Calculated properties

a vacuum-separated Hf$_{0.5}$Zr$_{0.5}$O$_2$ (001) slab containing 6 cation planes and constructed from the non-centrosymmetric orthorhombic structure (space group Pca2_1) (c is the polar axis, cation planes alternate between Hf and Zr, top and bottom surfaces each have 1 O replaced by 1 × 2 F per cell (26 Å²), face names follow the as-cut polarization) was studied in PBEsol on r2SCAN+rVV10 geometries (remark: not checked against measurements; the film left that phase as it relaxed, and what it became depends on the search), where its excess energy per surface area (mean of both faces, relative to the crystal and free HF and H2O at 0 K) equals -0.150 J/m², its energy relative to the bulk monoclinic (P21/c) phase and free HF and H2O at 0 K equals 14.6 meV per cation and its vacuum level at the polarization's positive face minus that at its negative face equals 0.00 eV.